- amorphous gallium-zinc oxide (2:1 Ga:Zn), O atom (bonded to 2 Ga and 1 Zn; 3.24 Å from the defect) at interstitial H (charge -1; as H on metal; nearest metals Ga at 1.6 Å, Zn at 1.8 Å, Ga at 2.9 Å, Ga at 3.2 Å and Zn at 3.2 Å): r2SCAN (remark: such values missed their lab check; a learned potential made the glass; usually not the lowest form at this charge; includes a lasting rearrangement of the glass) quadrupole coupling C_Q of ¹⁷O 5.01 MHz, field-gradient asymmetry η 0.44
- gas-phase fragmentation of the SiHClBrI⁻ anion to SiClBrI⁻ and atomic hydrogen: ωB97M-V//ωB97X-D3(BJ) (remark: not checked against measurements) dissociation energy at 0 K 1.60 eV
- HF-mediated Si–O bond scission in aqueous Si(OH)3-OTi(OH)3 (a molecular model of titanium silicate), associative attack at 1 molar etchant, with 3 more water molecules included explicitly: ωB97M-V/C-PCM//B3LYP-D4 (remark: this method missed its lab check; includes the metal's uptake of water; the metal may hold too few waters; forms with a further bridge, which can be much lower, were left out) Gibbs energy of the product complex relative to the separated reactants (25 °C) 6.4 kJ/mol
- elementary step CH3CH2CH2* + * → CH3CH2CH* + H* on Al3Ta(110) with Al termination: rev-vdW-DF2 C-H distance in the transition state (breaking bond) 1.68 Å, magnitude of the transition state's imaginary frequency (rigid slab) 813 cm-1, net Bader charge on the adsorbate in the transition state -1.59 e, zero-point correction to the forward barrier -0.18 eV
- a-InGaZnO4, O atom (neighbours Ga at 1.82 Å (which has 4 O), Zn at 1.91 Å (4 O), Zn at 2.01 Å (4 O); 3.04 Å from the defect) at an O vacancy holding one H (charge +1; as H on metal; the missing O was bonded to 1 Ga and 3 Zn; nearest metals Zn at 1.8 Å, Zn at 1.9 Å, Zn at 2.6 Å, Ga at 3.0 Å and In at 3.4 Å): r2SCAN (remark: such values missed their lab check; a learned potential made the glass) quadrupole coupling C_Q of ¹⁷O 4.75 MHz, field-gradient asymmetry η 0.78
- gaseous MnF3, name: manganese trifluoride: ωB97X-D3(BJ) shortest Mn-F distance (center to ligand) 1.721 Å, longest Mn-F distance (center to ligand) 1.746 Å, smallest F-Mn-F angle 106 degrees, largest F-Mn-F angle 147 degrees
- IrO(CH2CHCH2)* → IrO* + CH2CHCH2* on Ir(111): RPBE//rev-vdW-DF2 (remark: this method puts whole depositions too far uphill) reaction energy (each species adsorbed separately) -0.60 eV
- bare Ru(0001), reaction C4H9S* + H2 → BuSH + H* at a full inhibitor layer of butanethiol (bound by BuSH → C4H9S* + ½ H2; 5.7 per nm²), 1.57 nm² cell: optB88-vdW//r2SCAN+rVV10 (remark: r2SCAN+rVV10 missed its lab check on layers' densities and losses) reaction energy (from the separated reactants to the adsorbed products) 0.65 eV, reaction energy (from the separated reactants to the separated products) 1.74 eV, desorption energy of the gaseous product 1.09 eV